one H2S molecule on suspended graphene with a pore of one removed hexagon (six atoms), dissociated and chemisorbed | rev-vdW-DF2 on r²SCAN+rVV10 geometries (remark: one such state, which may not be the lowest) | magnitude of the largest atomic moment opposing the main one, in its PAW sphere: 0.52 μB | largest absolute atomic moment inside the PAW augmentation sphere: 0.52 μB